Mg3Cu5 (P4/mmm, no. 123)
functional: r²SCAN
V/N: 14.2 Å^3/atom

CaLaMg17 (R3m, no. 160)
functional: r²SCAN
V/N: 24.8 Å^3/atom

Ni4Au2Sn7 (C2/m)
functional: r²SCAN
V/N: 19.3 Å^3/atom

KTlHfF6 (P-31c)
functional: r²SCAN
V/N: 19.7 Å^3/atom

Hf3Fe2Ga4 (C2/m, no. 12)
functional: r²SCAN
V/N: 16.4 Å^3/atom

Sc8Al2Sn (C2/m)
functional: r²SCAN
V/N: 22.2 Å^3/atom

Mn2Pt3Ga (C2/m, no. 12)
functional: r²SCAN
V/N: 14.7 Å^3/atom

NaGeI3 (P2_1/m, no. 11)
functional: r2SCAN+rVV10
V/N: 35.1 Å^3/atom